Computed values

compound, space group, system, theory, remark, E_form [eV]
Ir₆CoGa₅ intermetallic, "Immm, #71", "neutral missing iridium atom (8-fold site), 24-site supercell, all Δμ = 0 relative to the elemental phases", DFT (r2SCAN), doubtful: it includes the strain energy of another functional's geometry, 0.56
In₂GaP₂As, "I4̄m2, #119", "neutral lithium interstitial, 30-site supercell, all Δμ = 0 relative to the elemental phases", PET-MAD-S 1.6 (machine-learned potential), -, -0.70
YNi₃Zn₂ intermetallic, "Cmmm, #65", "neutral missing nickel atom (12-fold site), 36-site supercell, all Δμ = 0 relative to the elemental phases", DFT (PBEsol), -, 1.29
Ti₄V₂C₃N₃, "P4mm, #99", "neutral missing vanadium atom (next to 5 C and 1 N), 48-site supercell, all Δμ = 0 relative to the elemental phases", DFT (LDA), doubtful: it includes the strain energy of another functional's geometry, 5.61
Ta₃V₂N₅ (tantalum vanadium nitride), "P6̄m2, #187", "neutral missing nitrogen atom (site 3 of 3), 40-site supercell, all Δμ = 0 relative to the elemental phases", PET-OMat-S (machine-learned potential), -, 3.92
HfTi₃N (hafnium titanium nitride), "Pmn2₁, #31", "neutral missing titanium atom (13-fold site), 30-site supercell, all Δμ = 0 relative to the elemental phases", r²SCAN+SOC, doubtful: it includes the strain energy of another functional's geometry, 3.09
Ti₆Al₇ intermetallic, "R3̄m, #166", "neutral missing aluminum atom (6-fold site), Ti-rich case, periodic cell with 52 atoms", DFT (r2SCAN), -, 1.08
BaOsBiO₆ (barium osmium bismuth oxide), "P312, #149", "neutral copper interstitial, 27-site supercell, all Δμ = 0 relative to the elemental phases", OFR2, doubtful: it includes the strain energy of another functional's geometry, 1.72
Ca₂Pt₄AgGa₃ intermetallic, "P4̄m2, #115", "neutral missing platinum atom (site 1 of 3), 30-site supercell, all Δμ = 0 relative to the elemental phases", PET-OMAD-S (machine-learned potential), -, 1.90
Ca₂SnS₄ (calcium tin sulfide), "Ama2, #40", "neutral tin-on-calcium antisite defect (8-fold site), 28-site supercell, all Δμ = 0 relative to the elemental phases", DFT (LDA), -, 3.94
ZrTi2SnS8, P2/m, "neutral S vacancy (site 3 of 4), 24-atom cell, from the pure elements", rVV10, -, 1.53
W₃MoGeSi₇, "Imm2, #44", "neutral germanium-on-silicon antisite defect (site 2 of 5), 36-site supercell, all Δμ = 0 relative to the elemental phases", hybrid DFT (HSE06), doubtful: it includes the strain energy of another functional's geometry, 0.72
ordered Fe₃Ge₀.₅Si₀.₅, "P4/mmm, #123", "neutral iron-on-germanium antisite defect, 32-site supercell, all Δμ = 0 relative to the elemental phases", DFT (r2SCAN), doubtful: it includes the strain energy of another functional's geometry, 0.68
CsNa₂YBr₆ (cesium sodium yttrium bromide), "R3, #146", "neutral bromine-on-sodium antisite defect (site 2 of 2), 30-site supercell, all Δμ = 0 relative to the elemental phases", DFT (PBEsol), -, 3.24
ordered PtS₀.₈Se₁.₂, "P3̄m1, #164", "neutral missing sulfur atom (site 2 of 2), 45-site supercell, all Δμ = 0 relative to the elemental phases", rVV10, -, 1.85
ZrMnPt₂ intermetallic, "P4/mmm, #123", "neutral platinum-on-zirconium antisite defect, 32-site supercell, all Δμ = 0 relative to the elemental phases", SOGGA, doubtful: it includes the strain energy of another functional's geometry, 2.11
HfSnPt₂Se₈ (hafnium tin platinum selenide), "C2/m, #12", "neutral missing selenium atom (site 1 of 4), 24-site supercell, all Δμ = 0 relative to the elemental phases", hybrid DFT (HSE06), doubtful: it includes the strain energy of another functional's geometry, 2.11
Cd₂P₂O₇, "P1̄, #2", "neutral missing phosphorus atom (site 1 of 2), 44-site supercell, all Δμ = 0 relative to the elemental phases", N12, doubtful: it includes the strain energy of another functional's geometry, 11.00
AuCu₅Sn₃Bi₃ intermetallic, "P3m1, #156", "neutral gold interstitial, 36-site supercell, all Δμ = 0 relative to the elemental phases", DFT (PBEsol), -, -0.03
HfTi3O8, Cm, "neutral Ti vacancy (site 1 of 3), 36-atom cell, from the pure elements", DFT (PBEsol), -, 15.94
TaMo, P4mm, "neutral Ta vacancy (next to 8 Mo), 24-atom cell, Ta-rich", hybrid DFT (HSE06), doubtful: it includes the strain energy of another functional's geometry, 5.56
Mo3S3Se2Te, P3m1, "neutral Te interstitial, 36-atom cell, from the pure elements", DFT (LDA), doubtful: it includes the strain energy of another functional's geometry, 2.29
Mg3ScZr2, C2/m, "neutral Mg vacancy (next to 8 Mg, 2 Sc and 2 Zr), 36-atom cell, from the pure elements", hybrid DFT (HSE06), doubtful: it includes the strain energy of another functional's geometry, 1.44
W2TiVO8, P2/m, "neutral O vacancy (next to 2 Ti and 1 W), 24-atom cell, from the pure elements", hybrid DFT (HSE06), not the ground state; doubtful: it includes the strain energy of another functional's geometry, 5.71